First-principles data

hydroxylated monoclinic HfO2(-111), with 2.3 terminal OH, 2.3 bridging OH and 2.3 H2O per nm², Hf atom (bonded to 4 N, and to O of the surface) of intact adsorbed Hf(NEtMe)4, coverage 0.76 per nm²
functional: PBEsol ΔSCF on r2SCAN+rVV10 geometries
remark: its lab check passed, but had no case like this; at best metastable, as a reacted form is lower; a bond of the surface opens; less sure for a transition metal in a compound
Hf 4f7/2 core-level shift with respect to the substrate line: -0.66 eV